Q: What does HSE06 with spin-orbit coupling where it matters, averaged at 300 K, over all directions give for diindium trisulfide (In2S3) (#167)?
A: The direction-averaged hole mass from HSE06 is 0.91 m_e.